DFT results

According to PET-OMat-S+D3(BJ) (machine-learned potential), Zn2SSe (space group P3m1) (remark: without LO-TO splitting) has a highest Γ-point phonon frequency of 332 1/cm.

At the DFT-PBE level, AgAlCl4 (space group P-42c) (remark: without LO-TO splitting) shows a highest Γ-point phonon frequency of 483 1/cm.